Computed values

zinc-blende GaAs in F-43m, no. 216, As vacancy defect, charge -1, atom: Ga with 4 As at 2.44 to 2.47 Å, 4.8 Å from the defect
functional: HSE06 ΔSCF on r2SCAN geometries
remark: such values missed their lab check, which had only other elements; one k-point can split like atoms by about 0.3 eV
Ga 2p core-level binding energy shift from the defect-free crystal: -0.32 eV

a-SiOC (9 at.% C, H-free, Si42C10O64 supercell), one H2O molecule, closest guest–host pair H···O at 2.17 Å, in one cell's bottleneck, bounded by a ring of 14 Si, 2 C and 12 O and centred 2.95 Å from the nearest atom of the glass without the guest
functional: transition-state theory on r2SCAN+rVV10
remark: not checked against measurements; the glass is a bond-switching model; may hold only below about 10^1 Pa; for the intact gas, which may also react with the glass; uncertain by an order of magnitude or more; a real film may be far more permeable
log10 of that cell's dilute-gas permeability in mol/(m s Pa) at 25 °C: -10.5

the aqueous conversion of [Sb(C3H2O4)(OH)2(H2O)]⁻ (seesaw, singlet, ligand bound by 1 carboxyl O) to [Sb(C3H2O4)(OH)2]⁻ (seesaw, singlet, ligand bound by 2 carboxyl O), balanced by liquid water; ligand, in any protonation state: malonate
functional: LC-ωPBE-D3(BJ)/SMD//B3LYP-D4 with no outer waters
remark: not checked against measurements
Gibbs energy change under standard-state conditions at 25 °C: -14.2 kJ mol⁻¹

cyclo-C(O)CH2CHCHCHCHCHCH adsorbed on Cu(111)
functional: rev-vdW-DF2
remark: this method missed its lab check
binding energy to the surface (negative if bound): -1.17 eV
formation energy (gas-phase references: H2O, CH4, H2): 9.35 eV

zb-AlN supercell whose cation sublattice is 4.17% calcium and whose anion sublattice is 4.17% oxygen, zero external stress, random alloy modelled by one Al46Ca2N46O2 SQS
functional: DFT (r2SCAN)
remark: not checked against measurements
total energy difference with respect to the wurtzite phase: 56.3 meV per formula unit

elementary step AlH2(N(CH3)2)* → AlH2* + N(CH3)2* over the Al/Co-terminated CoAl(110) slab
functional: optB88-vdW//rev-vdW-DF2
remark: this method puts whole depositions too far uphill
reaction energy with each species adsorbed separately: 0.70 eV

gas-phase reaction e + HfOI2 → HfI2 + O⁺ + 2e
functional: r2SCAN-D4//ωB97X-D3(BJ)
remark: not checked against measurements
thermochemical onset at 0 K: 21.34 eV

a-Al2O3 with a surface OH coverage of 7.2 per nm², MoCl5 adsorbed on a full inhibitor layer of bis(dimethylamino)dimethylsilane (bound by SiMe2(NMe2)2 + H* → SiC4H12N* + C2H7N; 1.8 per nm²), less one molecule per cell,, 1.11 nm² surface unit cell
functional: transition-state theory on HSE06-D3(BJ)//r2SCAN+rVV10
remark: not checked against measurements; one patch of a glass that a learned potential made; the slab has a lower form; with estimated vibrations
activation energy for molecular desorption from the Arrhenius equation at 400 °C: 1.81 eV
log10(k_des/s⁻¹) for molecular desorption at 250 °C: 0.4
log10(k_des/s⁻¹) for molecular desorption at 400 °C: 4.4
log10(k_des/s⁻¹) for molecular desorption at 550 °C: 6.8

amorphous In-Ga-Zn oxide (In:Ga:Zn = 3:1:2), O atom (neighbours Zn at 2.02 Å (which has 4 O), Ga at 2.10 Å (5 O), In at 2.22 Å (6 O), In at 2.24 Å (6 O)), defect-free, quenched sample 2
functional: r2SCAN ΔSCF
remark: not checked against measurements; a learned potential made the glass
O 1s binding energy relative to the average for oxygen in the defect-free film: -0.18 eV

amorphous phase of Si3N4, reaction Si-N + H2S → Si-SH + H-N of one molecule with one Si-N bond, single 1.78 Å bond picked for low TS energy, attacked Si 4-fold coordinated by N, leaving N 3-fold coordinated by Si with its other bonds at 108° and 112° to this one
functional: PBE0-D3(BJ) on r2SCAN+rVV10 geometries
remark: a learned potential made the glass; the molecule splits at another bond first; the attacked bond doesn't fully break
calculated Γ-point band gap of the product supercell: 4.82 eV

atomic Cl adsorbed on bare monoclinic HfO2(001), coverage of 0.95 nm⁻²
functional: r2SCAN+rVV10
remark: not checked against measurements; the surface is metastable, as it has a lower form; a bond of the surface opens
ΔE_ads (negative means binding): -2.38 eV
binding energy relative to ½ Cl2 (negative = more stable than ½ Cl2): -1.07 eV

reaction MoCp(CO)2(NO)* + H* → Mo(CO)2(NO)* + CpH* on Mo(110)
functional: harmonic transition-state theory on rev-vdW-DF2
remark: this method missed its lab check on barriers; only an estimate, as no saddle converged
log10(k_f/s⁻¹) at 200 °C, per site at unit coverages: -21.3
log10(k_f/s⁻¹) at 300 °C, per site at unit coverages: -15.1
log10(k_f/s⁻¹) at 400 °C, per site at unit coverages: -10.8
log10 of the reverse rate constant in s⁻¹ at 300 °C, per site at unit coverages: -7.7

monoclinic P21/c HfO2 doped with 6.25% Si on the cation sites, polar-phase (111) in-plane lattice, ε_∥ = -1%, this phase in its lowest-energy epitaxial orientation, single quasirandom Hf30Si2O64 supercell
functional: DFT (r2SCAN)
remark: not checked against measurements; the monoclinic phase is strongly distorted
ΔE vs. polar Pca21 film: -26.8 meV per formula unit

Nb in Im-3m, no. 229, substitutional Os impurity
functional: LAK + defect scattering theory
dilute-limit defect resistivity per at.%: 1.61 μΩ cm per at.%

wurtzite GaN, Ga-site Co, μ_tot(q = +1) = 5 μB, μ_tot(q = 0) = 4 μB
functional: DD-r2SCAN + one-dimensional multiphonon theory with HSE06 coupling
remark: such values missed their lab check badly, and real capture can be far faster
σ_p (direct multiphonon, 300 K, q = 0): 6.5e-17 cm²

gaseous Ru(dmpd)2, name: bis(2,4-dimethylpentadienyl)ruthenium
functional: ωB97M-V//ωB97X-D3(BJ)
Ru 4d AO contribution to the ionized MO (vertical ionization): 82 %
C 2p AO contribution to the ionized MO (vertical ionization): 11 %
root-mean-square radius of the orbital emptied on vertical ionisation: 1.4 Å

reaction Pt(CH3)3(Cp)* → Pt(CH2)(CH3)2(Cp)* + H* on Si-terminated PtSi(011) (axes b < a < c)
functional: rev-vdW-DF2
d(C–H) at the transition state for the bond being cleaved: 1.34 Å
TS imaginary mode frequency with a frozen slab (absolute value): 736 1/cm
transition-state net Bader charge of the adsorbate: -0.18 e
ΔE_ZPE‡ for the forward reaction: -0.14 eV

amorphous InGaZnO_x (In/Ga/Zn molar ratio 2/2/1), Ga atom (bonded to 4 O; 3.73 Å from the defect) at interstitial H (charge -1; as a hydroxyl; nearest metals Ga at 2.3 Å, In at 2.5 Å, In at 2.7 Å, In at 2.9 Å and Zn at 3.2 Å)
functional: LAK on r2SCAN geometries
remark: such values missed their lab check; a learned potential made the glass; metals trap two of the electrons, and in HSE06 such forms are almost never as stable as charge +1; the sign means little, as η is near 1
gallium-71 quadrupolar coupling C_Q: 22.8 MHz

an O vacancy in a stack of monoclinic HfO2(001) between Ti3AlC(001) electrodes, 4.9 Å from the electrode's outer plane at interface 1, in the monoclinic HfO2, at a site bonded to 3 Hf, 7.5×10¹³ per cm²
functional: LAK
remark: one site in one model
q at E_F of the electrode: 0.00 e
electrons donated by the defect to the electrode (Bader): -0.01

cyclo[CH(Si)CHCHCHCH]* on Ni/Si-terminated NiSi(111)
functional: optB88-vdW//rev-vdW-DF2
remark: the same calculation in rev-vdW-DF2 missed its lab check
formation energy (gas-phase references: SiH4, CH4, H2): 4.32 eV

Ti-doped polar orthorhombic ZrO2 (Pca2₁) with Ti on 3.12% of cation sites, stress-free, one Zr31TiO64 SQS, homogeneous ferroelectric reversal along the tetragonal-mediated path
functional: HSE06 on r2SCAN+rVV10 geometries
remark: not checked against measurements
polarization switching barrier: 35.0 meV per formula unit

interstitial H in a non-crystalline In-Ga-Zn mixed oxide (In:Ga:Zn = 2:1:2 by moles of metal), structure 6, 161 atoms per cell, E_F = E_C, μ = ½E(H2)
functional: DFT (r2SCAN)
remark: a learned potential made the glass; not checked against measurements
min. E_f over sites (charge state +1): -1.37 eV
most-stable-site formation energy (charge -1, only hydridic H counted at -1): 1.05 eV
lowest formation energy over all sites for a hydroxyl next to two trapped electrons at charge -1: 0.05 eV

single gas-phase pair of neutral Mg and Cu atoms, μ < 0 if Cu is δ−, lowest-energy electronic solution found
functional: scalar-relativistic r2SCAN
electric dipole moment at an internuclear distance of 1 Å: -0.70 D
electric dipole moment at an internuclear distance of 1.1 Å: -0.39 D
electric dipole moment at an internuclear distance of 1.2 Å: -0.39 D
electric dipole moment at an internuclear distance of 1.3 Å: -0.36 D
electric dipole moment at an internuclear distance of 1.4 Å: -0.35 D
electric dipole moment at an internuclear distance of 1.5 Å: -0.35 D

amorphous InGaZnO_x (In/Ga/Zn molar ratio 2/1/3), In atom (bonded to 6 O; 3.00 Å from the defect) at interstitial H (charge +1; as a hydroxyl; nearest metals Zn at 2.5 Å, Zn at 2.5 Å, In at 2.7 Å, Zn at 2.7 Å and In at 3.0 Å)
functional: DFT (r2SCAN)
remark: not checked against measurements; a learned potential made the glass; without the cell's charged background, about 0.2 eV higher per unit of positive charge; with the core hole its sign may differ
initial-state ΔBE(In 1s) vs. the In mean in the defect-free film: 0.35 eV
In 1s binding energy shift in the initial-state approximation, relative to the same atom without the defect: -0.08 eV